At the RPBE//r2SCAN+rVV10 level, a neutral S atom on As's site in bare GaAs(111)B-(2×2) (1.66 nm² cell) (remark: r2SCAN+rVV10 missed its lab check) shows a segregation energy from the fifth atomic layer to a threefold top-layer site (negative if favourable) of -0.47 eV.